| Formula | Case | Theory | Remark | Transition-state energy relative to the separately adsorbed products [eV] |
|---|---|---|---|---|
| reaction NH3* + F* → NH2* + HF* on Mo(110) precovered with 10.7 F per nm² | surface cell area 1.12 nm² | optB88-vdW//rev-vdW-DF2 | the same calculation in rev-vdW-DF2 missed its lab check on clean surfaces' barriers; an adsorbed state may be short-lived; the layer has a lower arrangement that the search missed; the layer rearranges into a higher form than its reference, and a lower one may exist | 0.40 |